{"formula": "the gas-phase protolysis SiCl2I2 + HI → SiClI3 + HCl", "xc": "transition-state theory with Eckart tunneling on CCSD(T)//ωB97X-D3(BJ)", "remark": "the same calculation in ωB97M-V missed its lab check on rates; its basis overbinds saddles with such heavy atoms, so the barrier is probably too low", "log₁₀[k_∞(100 °C)/(cm³ molec⁻¹ s⁻¹)]": -38.7, "log₁₀[k_∞(200 °C)/(cm³ molec⁻¹ s⁻¹)]": -33.5, "log₁₀[k_∞(300 °C)/(cm³ molec⁻¹ s⁻¹)]": -30.0, "log₁₀[k_∞(400 °C)/(cm³ molec⁻¹ s⁻¹)]": -27.5}
{"formula": "θ-TaN(0001), with a full layer of NH in the places of the next N", "case": "Ta atom (in Cl3H2NTa; bonded to N and 3 Cl, and to N of the surface) of the adsorbed product of the step N-TaCl4* + NH2 → N-TaCl3(NH2)* + Cl (earlier: TaCl5 binds at N-H and loses Cl as HCl), adsorption density 1.12 nm⁻²", "xc": "PBEsol ΔSCF on r2SCAN+rVV10 geometries", "remark": "its lab check passed, but had no case like this; an idealized termination; the slab is probably too thin, so it may be 0.4 eV off; its calibration, in a metal, may not carry over; the product may have lower forms; less sure for a transition metal in a compound", "Ta 4f7/2 binding energy (referenced to the Fermi level, calibrated to one measured line) [eV]": 24.30}
{"formula": "wurtzite GaN", "sg": "P63mc, No. 186", "case": "vacancy-Al pair (VGa–AlGa), net magnetization 2 μB (q = -1), 1 μB (q = -2)", "xc": "r²SCAN", "remark": "such barriers missed their lab check, and real ones can be far lower", "nonradiative hole capture barrier in the Marcus approximation, charge state -2 before capture [eV]": 0.68}
{"formula": "Ta(110) bearing 0.8 terrace F per nm²", "case": "etch step *TaF2 + *F → TaF3(g) (the Ta is an adatom, and takes F from the terrace), lateral cell area of 1.23 nm²", "xc": "RPBE//r2SCAN+rVV10", "remark": "not checked against measurements", "forward activation energy [eV]": 0.87, "reverse barrier from an intermediate [eV]": 0.42}
{"formula": "amorphous In-Ga-Zn-O (In:Ga:Zn = 3:2:1)", "case": "In atom (bonded to 6 O at 2.15 to 2.30 Å), pristine structure from quench run 8", "xc": "r²SCAN", "remark": "such values missed their lab check, which had only other elements; a learned potential made the glass", "C_Q (e²qQ/h) of ¹¹⁵In [MHz]": 136, "asymmetry parameter of the nuclear quadrupole interaction": 0.06}
{"formula": "cuprite Cu2O", "case": "O-site Cl (ClO), net magnetization 1 μB (q = 0), 0 μB (q = -1), metastable geometry for q = -1", "xc": "HSE", "remark": "it has rearranged away from the named sites; one charge is never the lowest (negative U); such energies were too low in their lab check", "vertical photoluminescence energy for electron capture at charge 0 [eV]": 0.34, "vertical optical ionization energy, electron to the conduction band, initial charge state -1 [eV]": 0.84, "vertical transition energy for radiative hole capture, initial charge state -1 [eV]": 1.20, "Franck-Condon photoionization energy for hole release from charge 0 [eV]": 1.70}
{"formula": "single Co adatom on Cu(111) with Zn in a quarter of its top layer", "xc": "r2SCAN+rVV10", "remark": "this method missed its lab check on metal adatoms; the added element's arrangement is assumed", "E_ad, free-atom reference (negative for exothermic adsorption) [eV]": -3.100}
{"formula": "gas-phase dissociative electron attachment e⁻ + PtCl2(tmeda) → PtCl2⁻ + tmeda", "case": "tmeda: tetramethylethylenediamine", "xc": "r2SCAN-D4//ωB97X-D3(BJ)", "remark": "not checked against measurements", "thermochemical onset at 0 K [eV]": -0.13}